Within LDA, CS2 (space group P63/mmc) is found to have a cell volume per atom of 12.9 Å³ per atom.
Within GGA-PBEsol, tetragonal Rh4CuAl5 (space group P4/mmm, no. 123) ((001) biaxial strain, ε = +2.4%) is found to have a cell volume per atom of 13.4 Å³ per atom.